DFT results

Q: What does r2SCAN+rVV10 give for the AbC CbA-stacked antiparallel heterobilayer of MgBr2 (top) and HfSe2 (bottom) (stacking sequence read from the bottom up, capital letters denote anions, lattice-matched by strain) (remark: not checked against measurements)?
A: The energy relative to AbC AcB stacking is 60.66 meV per unit cell, the interlayer spacing between the facing atomic planes is 3.831 Å and the electrostatic potential step (vacuum above minus below) is 82.9 mV.

Task: estimate the r²SCAN result for an O atom (bonded to 1 In and 2 Ga; 3.08 Å from the defect) at an O vacancy (charge +2; the missing O was bonded to 1 In, 1 Ga and 1 Zn; nearest metals In at 2.1 Å, Zn at 2.3 Å, Ga at 2.6 Å, Ga at 3.7 Å and Ga at 3.9 Å) in amorphous In-Ga-Zn-O (In:Ga:Zn = 1:2:1) (remark: not checked against measurements; a learned potential made the glass; without the cell's charged background, about 0.2 eV higher per unit of positive charge; with the core hole its sign may differ).
Answer: initial-state O 1s binding-energy shift (relative to its element's mean in the defect-free film) 0.06 eV and initial-state O 1s binding-energy shift (relative to the same atom without the defect) 0.33 eV

Q: What does DD-RSH-CAM give for Mo at the Ba position (Mo_Ba) in rhombohedral BTO?
A: The emission width at 300 K (electron capture at charge +4) is 0.76 eV.

Q: What does DD-r2SCAN give for Cr at the Zn position (Cr_Zn) in zincblende zinc sulphide (net spin moment: 4 μB for charge 0, 5 μB for charge -1) (remark: the carrier changes its orbital on the way; such barriers missed their lab check, and real ones can be far lower)?
A: The classical capture barrier from the configuration-coordinate curves (electron capture at charge 0) is 0.44 eV and the Marcus capture barrier (electron capture at charge 0) is 0.49 eV.

Q: What does PBEsol on HSE06 geometries give for a Ga monovacancy complexed with N at the P position (V_Ga–N_P) in gallium phosphide (charge -2, spin 1/2, about C1 symmetry, nucleus: Ga with 4 P at 2.37 to 2.41 Å, 5.58 Å from the atom with the most spin)?
A: The net spin on the atom (in its Voronoi cell) is 0.027 electrons.

Task: estimate the r²SCAN result for an In atom (with a share of the trapped electrons; neighbours O at 2.16, 2.16 and 2.17 Å; nearest metal Zn at 2.63 Å; 4.05 Å from the defect) at an O vacancy holding one H (charge -1; as H on metal; the missing O was bonded to 1 In, 1 Ga and 1 Zn; nearest metals Ga at 1.7 Å, In at 2.0 Å, Zn at 2.2 Å, Ga at 3.2 Å and Ga at 3.7 Å) in amorphous In-Ga-Zn-O (In:Ga:Zn = 1:4:1) (remark: not checked against measurements; a learned potential made the glass; metals trap two of the electrons, and in HSE06 such forms are almost never as stable as charge +1; without the cell's charged background, about 0.2 eV higher per unit of positive charge; with the core hole its sign may differ).
Answer: initial-state In 1s binding-energy shift (relative to its element's mean in the defect-free film) -0.21 eV and initial-state In 1s binding-energy shift (relative to the same atom without the defect) -0.88 eV

Q: What does r²SCAN give for interstitial H complexed with Zr at the Sc position (H_i–Zr_Sc) in cubic scandia (charge state 0, at the Sc site coordinated by 6 O at 2.08–2.16 Å) (remark: such values missed their lab check)?
A: The initial-state O 1s binding-energy shift from the perfect crystal (one atom 1.9 Å from the defect's centre, the lower in value of 2 sorts there) is 0.14 eV, the initial-state O 1s binding-energy shift from the perfect crystal (one atom 1.9 Å from the defect's centre, the higher in value of 2 sorts there) is 0.23 eV, the initial-state O 1s binding-energy shift from the perfect crystal (one atom 2.0 Å from the defect's centre) is 0.32 eV, the initial-state O 1s binding-energy shift from the perfect crystal (one atom 2.6 Å from the defect's centre) is 0.30 eV, the initial-state O 1s binding-energy shift from the perfect crystal (one atom 2.9 Å from the defect's centre) is 0.24 eV and the initial-state O 1s binding-energy shift from the perfect crystal (one atom 3.0 Å from the defect's centre) is -0.01 eV.

Task: estimate the rev-vdW-DF2 on r2SCAN+rVV10 geometries result for one H2O molecule in La2Si2O7 glass (at one cell's bottleneck, in a ring of 2 La, 4 Si and 6 O atoms, centred 1.7 Å from the nearest atom of the undisturbed glass, closest contact H to O 1.52 Å) (remark: not checked against measurements; a learned potential made the glass; for the intact gas, which may also react with the glass; a lower path may be missing; the energy may include a settling of the glass; a lower site may be missing).
Answer: barrier to diffusion (highest point of the easiest path through the glass, relative to the lowest site) 1.85 eV